According to LDA, thallium(I) bromide (TlBr) (No. 221) (using the TlCl cell parameters) has an electron effective mass of 0.23 m_e. Measurements on unstrained TlBr (cubic, Pm-3m) find an electron mass of 0.5 m_e (polaron).